Calculated properties

rVV10 gives ordered GeS₀.₅Se₀.₅ (Pmc2₁) a configurational energy (Pmn21 ordering taken as zero) of 0.357 meV/atom.
HSE06 gives ordered SnS₀.₅Se₀.₅ (P2₁/m) (remark: doubtful: it includes the strain energy of another functional's geometry) a configurational energy (Pmn21 ordering taken as zero) of 0.953 meV/atom.